r2SCAN predicts that URh₃B (Pm-3m) has an interband ε2 (0.5 eV) of 27, an interband ε2 (0.75 eV) of 13, an interband ε2 (1 eV) of 14, an interband ε2 (1.25 eV) of 19, an interband ε2 (1.5 eV) of 28 and an interband ε2 (2 eV) of 22.

r²SCAN+rVV10 predicts that Sr₂AuBi₂ (C2/m) has an interband ε2 (0.5 eV) of 18, an interband ε2 (0.75 eV) of 22, an interband ε2 (1 eV) of 14, an interband ε2 (1.25 eV) of 15, an interband ε2 (1.5 eV) of 14 and an interband ε2 (2 eV) of 15.

r2SCAN gives CaZn₂Al₄ (Cmmm) an interband ε2 (0.5 eV) of 57, an interband ε2 (0.75 eV) of 41, an interband ε2 (1 eV) of 40, an interband ε2 (1.25 eV) of 48, an interband ε2 (1.5 eV) of 43 and an interband ε2 (2 eV) of 31.

r2SCAN predicts that Ba₂Al₂Ge₂P (C2/m) has an interband ε2 (3 eV) of 14 and an interband ε2 (5 eV) of 9.3.

r2SCAN predicts that Hf₂Co₂Al (Immm) has an interband ε2 (3 eV) of 15 and an interband ε2 (5 eV) of 8.7.

r2SCAN predicts that NdCrAsO (P4/nmm) has an interband ε2 (3 eV) of 7.5 and an interband ε2 (5 eV) of 6.4.

r2SCAN predicts that La₂Zn₂Ga (C2/m) has an interband ε2 (0.5 eV) of 69, an interband ε2 (0.75 eV) of 55, an interband ε2 (1 eV) of 36, an interband ε2 (1.25 eV) of 29, an interband ε2 (1.5 eV) of 26 and an interband ε2 (2 eV) of 23.

r2SCAN predicts that TiFeIr₄Zn₂ (P4/mmm) has an interband ε2 (3 eV) of 28 and an interband ε2 (5 eV) of 9.4.

r2SCAN gives Ti₄MoCo₃ (P4/mmm) an interband ε2 (3 eV) of 24 and an interband ε2 (5 eV) of 11.

r2SCAN gives Sc₂HfN₃ (P-3m1) an interband ε2 (3 eV) of 2.4 and an interband ε2 (5 eV) of 5.8.

r2SCAN gives Sc₅GaAl₄ (P4/mmm) an interband ε2 (3 eV) of 14 and an interband ε2 (5 eV) of 5.9.

r2SCAN predicts that ZrNiRhZn (F-43m) has an interband ε2 (0.5 eV) of 55, an interband ε2 (0.75 eV) of 33, an interband ε2 (1 eV) of 28, an interband ε2 (1.25 eV) of 17, an interband ε2 (1.5 eV) of 13 and an interband ε2 (2 eV) of 12.

r2SCAN predicts that Y₃In₃Al₂ (Cmcm) has an interband ε2 (3 eV) of 16 and an interband ε2 (5 eV) of 8.4.

r2SCAN gives Nb6CrRh (I4/mmm) an interband ε2 (3 eV) of 20 and an interband ε2 (5 eV) of 17.

r2SCAN gives ZrAu8 (I4/mmm) an interband ε2 (0.5 eV) of 106, an interband ε2 (0.75 eV) of 62, an interband ε2 (1 eV) of 46, an interband ε2 (1.25 eV) of 28, an interband ε2 (1.5 eV) of 18 and an interband ε2 (2 eV) of 9.8.

r2SCAN gives Ti₂V₃Ru (P6₃/mmc) an interband ε2 (3 eV) of 21 and an interband ε2 (5 eV) of 8.7.